When ordered CdSe0.75S0.25 in P-43m, #215 is calculated with Stillinger-Weber (force field), the E_mix (ref. CdS and CdSe, both F-43m) is 3.546 meV atom⁻¹.